Simulation summary

Compound, Functional, Density ρ [g cm⁻³], Energy relative to competing phases [meV per atom], Atomization energy per atom [eV/atom], N(E_F) [per eV per atom]
G-phase Sc6Co16Si7, DFT (r2SCAN), 6.38, -11, 5.11, 0.67